{"formula": "Hf₁₅Pb₆C₁₀", "sg": "P-3m1", "xc": "r²SCAN", "mass density [g cm⁻³]": 12.88, "energy above the lowest-energy combination of other phases [meV/atom]": 27, "cohesive energy Ec [eV atom⁻¹]": 6.90}
{"formula": "CaMg₇O₈", "sg": "Fmmm", "xc": "HSE", "mass density [g cm⁻³]": 3.55, "energy above the lowest-energy combination of other phases [meV/atom]": 56}
{"formula": "InClF₂", "sg": "C222₁", "xc": "r2SCAN+rVV10", "mass density [g cm⁻³]": 4.64, "energy above the lowest-energy combination of other phases [meV/atom]": 25, "cohesive energy Ec [eV atom⁻¹]": 3.76}
{"formula": "Ba2Pt3O8", "sg": "R-3m", "xc": "r²SCAN", "mass density [g cm⁻³]": 8.10, "energy above the lowest-energy combination of other phases [meV/atom]": 60, "cohesive energy Ec [eV atom⁻¹]": 4.79}
{"formula": "LiFeVO4", "sg": "P4322", "xc": "r2SCAN+U", "mass density [g cm⁻³]": 4.19, "energy above the lowest-energy combination of other phases [meV/atom]": 43}
{"formula": "CsSrRuIr₃Si₂As₂", "sg": "Pmm2", "xc": "r²SCAN", "mass density [g cm⁻³]": 8.65, "energy above the lowest-energy combination of other phases [meV/atom]": 41, "cohesive energy Ec [eV atom⁻¹]": 5.25, "total DOS at the Fermi energy [per eV per atom]": 0.40}
{"formula": "AlP", "sg": "Pbca", "observed": "AlP (F-43m): cohesive energy = 4.26 eV per atom; AlP (zincblende, F-43m): density = 2.401 g/cm³", "xc": "r2SCAN+rVV10", "mass density [g cm⁻³]": 2.32, "energy above the lowest-energy combination of other phases [meV/atom]": 46, "cohesive energy Ec [eV atom⁻¹]": 4.34}
{"formula": "LiTeOF₅", "sg": "P-1", "xc": "r²SCAN", "mass density [g cm⁻³]": 3.55, "energy above the lowest-energy combination of other phases [meV/atom]": 22, "cohesive energy Ec [eV atom⁻¹]": 3.59}
{"formula": "CsIr4Ga4", "sg": "P4/mmm", "xc": "GGA-PBEsol", "mass density [g cm⁻³]": 11.29, "energy above the lowest-energy combination of other phases [meV/atom]": 197, "total DOS at the Fermi energy [per eV per atom]": 0.36}
{"formula": "SrCoAl₄", "sg": "Pmma", "xc": "GGA-PBEsol", "mass density [g cm⁻³]": 3.84, "energy above the lowest-energy combination of other phases [meV/atom]": 11, "total DOS at the Fermi energy [per eV per atom]": 0.36}
{"formula": "Ba₂Si", "sg": "Pnma", "xc": "GGA-PBEsol", "mass density [g cm⁻³]": 4.62, "energy above the lowest-energy combination of other phases [meV/atom]": -3, "total DOS at the Fermi energy [per eV per atom]": 0.03}
{"formula": "Rb2Co3Ga13", "sg": "Cmcm", "xc": "r2SCAN+rVV10", "mass density [g cm⁻³]": 6.16, "energy above the lowest-energy combination of other phases [meV/atom]": 56, "cohesive energy Ec [eV atom⁻¹]": 3.28, "total DOS at the Fermi energy [per eV per atom]": 0.26}
{"formula": "Sb₃AsTe₂", "sg": "P3m1", "xc": "r2SCAN+D4", "mass density [g cm⁻³]": 6.35, "energy above the lowest-energy combination of other phases [meV/atom]": 18, "total DOS at the Fermi energy [per eV per atom]": 0.07}
{"formula": "Sc₂SiAs", "sg": "Cmcm", "xc": "r2SCAN+rVV10", "mass density [g cm⁻³]": 4.15, "energy above the lowest-energy combination of other phases [meV/atom]": 32, "cohesive energy Ec [eV atom⁻¹]": 5.30, "total DOS at the Fermi energy [per eV per atom]": 0.30}
{"formula": "CaGd₃LuSi₃O₁₃", "sg": "P6₃", "xc": "r²SCAN", "mass density [g cm⁻³]": 6.22, "energy above the lowest-energy combination of other phases [meV/atom]": 4, "cohesive energy Ec [eV atom⁻¹]": 6.83}
{"formula": "PbSn₄O₁₀", "sg": "P4₂/mnm", "xc": "r2SCAN+rVV10", "mass density [g cm⁻³]": 7.54, "energy above the lowest-energy combination of other phases [meV/atom]": 7, "cohesive energy Ec [eV atom⁻¹]": 4.79}